First-principles data

| compound | symmetry | system | method | remark | result |
|---|---|---|---|---|---|
| Li4PdSn | Cmcm | - | r2SCAN meta-GGA | - | E_f -0.4 eV atom⁻¹ |
| Ti2TaSn | No. 63 | - | r2SCAN meta-GGA | - | E_f -0.3 eV atom⁻¹ |
| Sr3MoO6 | No. 148 | Sb substituting for Mo | the study of a defect (r²SCAN, against HSE06's band edges, with one trapped carrier's self-interaction removed) | - | E_f(defect) at EF = (EV + EC)/2 for the most favorable chemical potentials 0.23 eV |
| La2ZnSi | No. 11 | - | r2SCAN meta-GGA | - | E_f -0.6 eV atom⁻¹ |
| ZnAlAsS | R3m | - | r2SCAN meta-GGA | - | hydrogenic donor binding energy 30.4 meV; effective Bohr radius of a hydrogenic donor 24.2 angstrom; static dielectric constant for point-charge screening 9.8 |
| AgCd2AlTe4 | No. 121 | - | HSE06 hybrid DFT | - | theoretical direct band gap 1.77 eV; theoretical band gap in the presence of spin-orbit coupling 1.52 eV |
| Hf24Ge7O60(CO4) | No. 111 | - | r2SCAN meta-GGA | - | net magnetization 0.0 μ_B/atom |
| NASICON-type NaTi2(AsO4)3 | - | - | DD-r²SCANH with spin-orbit coupling | - | energy by which the lowest direct gap exceeds the band gap with the DD-r2SCANH functional 0.00 eV |
| HgInSbTe(11-20) surface | No. 160 | - | r²SCAN+rVV10 | - | E_surf 0.4 J m-2 |
| Er2Pd2Pt4B | No. 123 | - | r2SCAN meta-GGA | - | rigidity modulus 30 GPa; Young's modulus 86 GPa |
| Dy4Hg | No. 139 | - | r2SCAN meta-GGA | - | compression modulus 49 GPa |
| Ce3SiS2 | No. 71 | - | r²SCAN+rVV10 | - | E_f -1.8 eV atom⁻¹ |
| stannite-type Cu2HgSnTe4(001) surface | - | - | BEEF-vdW, on RPBE's structures | relaxed again to a volume 10% larger than its try's | H adsorption energy (BEEF-vdW) 1.15 eV; S adsorption energy (BEEF-vdW) 0.45 eV; ΔE_H* − ΔE_S* from BEEF-vdW 0.70 eV |
| GdZn3(021) surface | No. 62 | - | r2SCAN meta-GGA | - | work function 4.3 eV |
| C2N2S | Cmce | - | r²SCAN+rVV10 | - | net magnetization 0.0 μ_B/atom |
| Sr23Ca9O32 | No. 123 | - | r²SCAN0 | - | cell volume per atom 16 A^3/atom |
| Ge5Se6 | No. 12 | - | r²SCAN+rVV10 | - | compression modulus 48 GPa |
| Nb4Ni5Sn5(120) surface | No. 82 | spin-paired calculation | r2SCAN meta-GGA | - | E_surf 1.9 J m-2 |
| BiGa26N27 | No. 225 | - | r²SCANh | - | cell volume per atom 10 A^3/atom |
| ordered Hf0.75Ti0.25N | No. 166 | Ru as a dilute alloying solute | r2SCAN meta-GGA | - | ΔH_sol(Ru) 2.38 eV; solution energy of Ru at the solubility limit 2.38 eV; relaxation volume of the Ru solute -2.4 Å^3 |
| (NO2)8TaSb7F48 | No. 71 | - | optB86b-vdW | - | theoretical bandgap 3.4 eV |
| BiIn2Te4 | I4/m | - | r²SCAN+rVV10 | - | net magnetization 0.0 μ_B/atom |
| Ca3PbV12O32 | No. 12 | - | HSE06 hybrid DFT | - | E_f -2.6 eV atom⁻¹ |
| CdZn2Se3 | No. 9 | - | r²SCAN+rVV10 | - | net magnetization 0.0 μ_B/atom |
| La2Ag2Sn3 | No. 63 | - | r²SCAN+rVV10 | - | elongation of the Wulff shape 1.06; ECS flatness 1.04; Wulff area fraction of the main facet family 30 %; weighted surface energy γ̄ (Wulff shape) 1.03 J m-2; 5 nm particle formation energy -0.464 eV atom⁻¹; equilibrium morphology sphericity 0.96 |
| HfNb2C2 | No. 71 | S interstitial | r2SCAN meta-GGA | - | Eb of one added S atom 1.64 eV; ΔV on adding one S atom 9.0 Å^3; net cell magnetic moment change ΔM for one added S atom 0.00 Bohr magnetons |
| La8NiZn7C8 | No. 8 | - | r2SCAN meta-GGA | - | net magnetization 0.0 μ_B/atom |
| MgCdSn2P4(312) surface | No. 82 | - | r2SCAN meta-GGA | may be polar | E_surf 0.9 J m-2 |
| KGaSb4 | No. 62 | - | the study of doping limits (r²SCAN, against HSE06's band edges) | - | EC − EF at the n-type doping limit -0.45 eV; p-type doping limit relative to the valence band maximum -0.26 eV |
| CaNb2O4 | No. 57 | - | HSE06 hybrid DFT | - | theoretical direct band gap 2.35 eV |
| monoclinic WO3(10-1) surface | No. 14 | - | r²SCAN+rVV10 | - | E_surf 0.8 J m-2 |
| Pd(IO3)2 | Pbca | - | the RPA on parting layers (on PBEsol's orbitals, with r²SCAN+rVV10's spacing and relaxation) | - | exfoliation energy in the random phase approximation 39.6 meV/Å^2 |